Q: What does r2SCAN give for Au2 Cu1 Zn1 in P4/mmm?
A: The spectral reflectance R(λ) at 450 nm is 52 %, the spectral reflectance R(λ) at 550 nm is 63 %, the spectral reflectance R(λ) at 633 nm is 83 % and the spectral reflectance R(λ) at 650 nm is 85 %.

Task: estimate the r2SCAN result for Mg8GaAl2 in Immm.
Answer: spectral reflectance R(λ) at 450 nm 83 %, spectral reflectance R(λ) at 550 nm 82 %, spectral reflectance R(λ) at 633 nm 80 % and spectral reflectance R(λ) at 650 nm 80 %

Q: What does r2SCAN give for Ag3 Ga1 Sr4 in Pmm2?
A: The spectral reflectance R(λ) at 450 nm is 49 %, the spectral reflectance R(λ) at 550 nm is 59 %, the spectral reflectance R(λ) at 633 nm is 60 % and the spectral reflectance R(λ) at 650 nm is 60 %.

Q: What does r2SCAN give for Ba2CuAu3 in Fmmm?
A: The spectral reflectance R(λ) at 450 nm is 41 %, the spectral reflectance R(λ) at 550 nm is 45 %, the spectral reflectance R(λ) at 633 nm is 49 % and the spectral reflectance R(λ) at 650 nm is 49 %.

Task: estimate the r2SCAN result for ordered Hf0.5Zr4.5In in P4/mmm.
Answer: spectral reflectance R(λ) at 450 nm 54 %, spectral reflectance R(λ) at 550 nm 57 %, spectral reflectance R(λ) at 633 nm 60 % and spectral reflectance R(λ) at 650 nm 61 %

Q: What does r²SCAN+rVV10 give for ordered Cs0.5Li0.5Te in I-42d?
A: The spectral reflectance R(λ) at 450 nm is 13 %, the spectral reflectance R(λ) at 550 nm is 13 %, the spectral reflectance R(λ) at 633 nm is 7 % and the spectral reflectance R(λ) at 650 nm is 7 %.

Q: What does r2SCAN give for Co1 La6 Zn2 in P-62m?
A: The spectral reflectance R(λ) at 450 nm is 64 %, the spectral reflectance R(λ) at 550 nm is 69 %, the spectral reflectance R(λ) at 633 nm is 69 % and the spectral reflectance R(λ) at 650 nm is 69 %.

Q: What does r2SCAN give for Sr2PtIn2 in C2/m?
A: The spectral reflectance R(λ) at 450 nm is 47 %, the spectral reflectance R(λ) at 550 nm is 54 %, the spectral reflectance R(λ) at 633 nm is 54 % and the spectral reflectance R(λ) at 650 nm is 54 %.

Q: What does r2SCAN give for Al2 In2 Y3 in C2/m?
A: The spectral reflectance R(λ) at 450 nm is 45 %, the spectral reflectance R(λ) at 550 nm is 48 %, the spectral reflectance R(λ) at 633 nm is 51 % and the spectral reflectance R(λ) at 650 nm is 51 %.

Task: estimate the r2SCAN result for Sc2Zn2Ga in P4/mbm.
Answer: spectral reflectance R(λ) at 450 nm 52 %, spectral reflectance R(λ) at 550 nm 51 %, spectral reflectance R(λ) at 633 nm 51 % and spectral reflectance R(λ) at 650 nm 54 %

Task: estimate the r2SCAN result for YCuZn in Pnma.
Answer: spectral reflectance R(λ) at 450 nm 45 %, spectral reflectance R(λ) at 550 nm 59 %, spectral reflectance R(λ) at 633 nm 68 % and spectral reflectance R(λ) at 650 nm 69 %

Task: estimate the r2SCAN result for Ba1 Ca1 P2 Pd2 in P-3m1.
Answer: spectral reflectance R(λ) at 450 nm 41 %, spectral reflectance R(λ) at 550 nm 39 %, spectral reflectance R(λ) at 633 nm 50 % and spectral reflectance R(λ) at 650 nm 51 %

Q: What does r2SCAN give for Ag2 Ga3 Zn1 in C2/m?
A: The spectral reflectance R(λ) at 450 nm is 81 %, the spectral reflectance R(λ) at 550 nm is 82 %, the spectral reflectance R(λ) at 633 nm is 82 % and the spectral reflectance R(λ) at 650 nm is 82 %.

Q: What does r2SCAN give for Mg3Pt2Sn2 in P63/mmc?
A: The spectral reflectance R(λ) at 450 nm is 58 %, the spectral reflectance R(λ) at 550 nm is 62 %, the spectral reflectance R(λ) at 633 nm is 58 % and the spectral reflectance R(λ) at 650 nm is 60 %.

Q: What does r2SCAN give for B1 Ge1 Nb4 in P4/mcc?
A: The spectral reflectance R(λ) at 450 nm is 53 %, the spectral reflectance R(λ) at 550 nm is 56 %, the spectral reflectance R(λ) at 633 nm is 59 % and the spectral reflectance R(λ) at 650 nm is 59 %.

Q: What does r2SCAN give for Ac2 Ag1 In3 in Cm?
A: The spectral reflectance R(λ) at 450 nm is 55 %, the spectral reflectance R(λ) at 550 nm is 55 %, the spectral reflectance R(λ) at 633 nm is 53 % and the spectral reflectance R(λ) at 650 nm is 53 %.

Q: What does r2SCAN give for As2 Zn1 Zr6 in P-62m?
A: The spectral reflectance R(λ) at 450 nm is 45 %, the spectral reflectance R(λ) at 550 nm is 52 %, the spectral reflectance R(λ) at 633 nm is 56 % and the spectral reflectance R(λ) at 650 nm is 56 %.

Task: estimate the r2SCAN result for Nb6 Ta1 in I4/mmm.
Answer: spectral reflectance R(λ) at 450 nm 55 %, spectral reflectance R(λ) at 550 nm 51 %, spectral reflectance R(λ) at 633 nm 52 % and spectral reflectance R(λ) at 650 nm 54 %

Q: What does r2SCAN give for As1 Ge1 Ru2 in Pmc21?
A: The spectral reflectance R(λ) at 450 nm is 46 %, the spectral reflectance R(λ) at 550 nm is 48 %, the spectral reflectance R(λ) at 633 nm is 49 % and the spectral reflectance R(λ) at 650 nm is 49 %.

Task: estimate the r²SCAN+rVV10 result for La6 Pt1 Se5 in C2/m.
Answer: spectral reflectance R(λ) at 450 nm 21 %, spectral reflectance R(λ) at 550 nm 14 %, spectral reflectance R(λ) at 633 nm 34 % and spectral reflectance R(λ) at 650 nm 39 %

Q: What does r²SCAN+rVV10 give for Pt2Te3 in R-3c?
A: The spectral reflectance R(λ) at 450 nm is 51 %, the spectral reflectance R(λ) at 550 nm is 54 %, the spectral reflectance R(λ) at 633 nm is 50 % and the spectral reflectance R(λ) at 650 nm is 51 %.

Q: What does r2SCAN give for As1 Cu1 Pt1 S2 in Cmc21?
A: The spectral reflectance R(λ) at 450 nm is 42 %, the spectral reflectance R(λ) at 550 nm is 41 %, the spectral reflectance R(λ) at 633 nm is 44 % and the spectral reflectance R(λ) at 650 nm is 45 %.

Task: estimate the r2SCAN result for Ca1 Ge2 Zn4 in P2/m.
Answer: spectral reflectance R(λ) at 450 nm 62 %, spectral reflectance R(λ) at 550 nm 59 %, spectral reflectance R(λ) at 633 nm 54 % and spectral reflectance R(λ) at 650 nm 53 %

Task: estimate the r²SCAN+rVV10 result for Y4AuBiSe2 in P2/m.
Answer: spectral reflectance R(λ) at 450 nm 34 %, spectral reflectance R(λ) at 550 nm 32 %, spectral reflectance R(λ) at 633 nm 31 % and spectral reflectance R(λ) at 650 nm 32 %